Computed values

Nb2Ru2Au (P4/mbm), substitutional Cu impurity at the Au site, 1 out of 6
functional: r2SCAN+rVV10
density of states within about 0.4 eV of the Fermi energy: 0.615 states/eV per atom

FeIrB (Fdd2)
functional: r2SCAN
density of states within about 0.4 eV of the Fermi energy: 0.472 states/eV per atom
spin polarization around the Fermi energy: -54.03 %
maximum site-projected spin moment: 2.971 Bohr magnetons